DFT results

r2SCAN gives Cd4S3Te (P-4m2) a lattice constant a of 4.299 Å, a lattice constant c of 11.96 Å, a density of 5.062 g/cm³ and a mean distance to the nearest neighbour of 2.592 Å.
r2SCAN predicts that tetragonal silver zinc tin sulfide (I-42m) has a lowest optical phonon at the zone centre (negative if imaginary) of 44.23 cm⁻¹.
r2SCAN+SOC predicts that tetragonal Sr4As2N (I4/mmm) has a theoretical band gap of 0.00 eV.
PBEsol gives monoclinic K3NaS4O10 (Pm) (remark: doubtful: the cell and its end members may not have kept one structure) an energy of mixing from K2S2O5 and Na2S2O5 in the P21/m structure of 4.578 meV/atom.
AM05 predicts that tetragonal WMoPt2 (P4/mmm) has a density of states within about 0.2 eV of the Fermi level of 0.823 states/eV per atom and a mean Fermi velocity of 3.182 10⁵ m/s.
PET-OMat-S (machine-learned potential) predicts that tetragonal AgCuCdGeSe4 (I-4) has a volume of 25.5 Å³ per atom.
r2SCAN+D3(BJ) gives hexagonal zinc(II) sulfide (P63mc) (at p = 5 GPa) a mean electronic relative permittivity of 5.445, a long-wavelength refractive index (mean over directions) of 2.333 and a birefringence (extraordinary less ordinary index) of 0.003. As measured, ZnS (phase not stated) at ambient pressure has a refractive index of 2.35 (visible to near-IR). As measured, ZnS (wurtzite, P63mc) at ambient pressure has a size of the birefringence of 0.004 (single crystal, at 1400 nm). As measured, ZnS (zincblende, F-43m) at ambient pressure has an electronic permittivity of 5.
r2SCAN predicts that PbFCl-type LaSeF (P4/nmm) has an elastic constant C13 of 69.03 GPa, an elastic constant C33 of 119.1 GPa, an elastic constant C44 of 44.97 GPa, a Poisson's ratio (Hill average) of 0.300, a longitudinal speed of sound in a polycrystal of 4.791 km/s and a transverse speed of sound in a polycrystal of 2.562 km/s.
HSE06 predicts that orthorhombic CaMgS2 (Cmcm) has a theoretical band gap of 3.99 eV.
r2SCAN+rVV10 predicts that Ba2AgAs (R-3m) has a theoretical band gap of 0.84 eV.
PBEsol gives chalcopyrite zinc tin phosphide (under uniaxial strain of +1.6% in the [001] direction) an energy relative to the unstrained cell of 1.340 meV/atom and a uniaxial stress, positive in tension of 1.219 GPa.
HSEsol predicts that hexagonal CaAg2Sn3 (P6/mmm) (in the unit cell of BaAg2Sn3) has a lowest optical phonon at the zone centre (negative if imaginary) of 12.86 cm⁻¹.
HSEsol gives tetragonal SrCuAsF (P4/nmm) a density of states within about 0.2 eV of the Fermi level of 0.285 states/eV per atom, a shear modulus (Hill average) of 37.29 GPa, a Young's modulus (Hill average) of 94.83 GPa, an elastic constant C11 of 141.1 GPa, an elastic constant C12 of 37.84 GPa and an elastic constant C13 of 49.35 GPa.
rVV10 predicts that anti-CdI2-type dititanium oxide (under +4.5% shear between [11-20] and [1-100]) has a density of states within about 0.2 eV of the Fermi level of 0.359 states/eV per atom, a mean Fermi velocity of 3.696 10⁵ m/s, an energy relative to the unstrained cell of 9.121 meV/atom and a shear stress of 5.187 GPa.
DD-r2SCANH gives orthorhombic GaAlAs2 (Pmm2) a theoretical band gap of 2.11 eV.
DD-RSH-CAM predicts that monoclinic AgAlSO5 (C2/c) has a theoretical smallest direct gap of 6.889 eV.